## alpha-germanium monotelluride in R3m, point defect O_Te, under the most favourable growth conditions for the dopant, Δμ_O = -2.85 eV and Δμ_Te = -0.08 eV relative to the elemental phases
r²SCAN+rVV10 with HSE06 band edges results
remark: not checked against measurements
defect formation energy ΔH_D,q (q = -1, E_F = E_V): 2.22 eV
defect formation energy ΔH_D,q (q = -3, E_F = E_V): 2.63 eV
defect formation energy ΔH_D,q (q = -4, E_F = E_V): 3.27 eV
formation energy ΔE_f with the Fermi level at the center of the bandgap: 1.55 eV